First-principles data

1. ordered In0.2Al0.8P (I-4m2): r²SCAN+D3(BJ) softest optical mode frequency at q = 0 (negative if unstable) 73.24 cm⁻¹, average ε∞ 7.687, mean long-wavelength refractive index 2.773
2. LiYSe2 (I41/amd): WC (remark: doubtful: it includes the strain energy of another functional's geometry) formation energy -1.7 eV/atom
3. Sr2AuP (Fm-3m): SOGGA (remark: doubtful) total (electronic + ionic) dielectric constant 44
4. Hf3Co3Ni3In2Ga (Imm2): DFT-HSE06 (remark: doubtful: it includes the strain energy of another functional's geometry) formation energy -0.6 eV/atom
5. Li2HgGeS2Se2 (C2): DFT-PBEsol average electron effective mass 0.17 m_e
6. ordered Mg0.5Zn0.5ThN2 (Pmm2): DFT-PBEsol longitudinal sound velocity vl (polycrystalline) 4.650 km/s, isotropic aggregate VS 2.501 km/s, Debye temperature from elastic wave velocities 334.4 K
7. Y2Ni2Sn (Immm): PBEsol+SOC D(E) averaged from about 0.2 eV below to about 0.2 eV above EF 0.732 states/eV per atom
8. Ba2PbS3 (P-3m1): DFT-PBEsol average electron effective mass 0.34 m_e
9. TaIrNiAl (R3m): DFT-r2SCAN formation energy -0.6 eV/atom
10. Sr4Te3 (R-3m), +1% uniaxial strain along [11-20]: DFT-r2SCAN c-axis lattice parameter 45.93 Å, density ρ 4.174 g/cc, mean nearest-neighbour (NN) spacing 3.332 Å, shortest Te–neighbor distance in the first coordination shell 3.325 Å, longest Te bond length in the first coordination shell 3.353 Å, average Poisson strain -0.256 %
11. HfWS2Se2 (C2/m): vdW-DF-cx (remark: doubtful: it includes the strain energy of another functional's geometry) formation energy -0.9 eV/atom
12. Ti3Ge (Pm-3m): PET-MAD-S 1.6 (machine-learned potential) (remark: without LO-TO splitting) ω_max(Γ) 246 cm⁻¹
13. Ge7C (Amm2): DFT-HSE06 (remark: without LO-TO splitting) ω_max(Γ) 553 cm⁻¹
14. Rb2AgRhH6 (P-3m1): optB88-vdW mean atomic volume 16 Å^3/atom
15. RaMg2S3 (Immm): DFT-HSE06 mean atomic volume 24 Å^3/atom
16. Hf3AuCu2 (P4/mmm): DFT-PBEsol compression modulus 148 GPa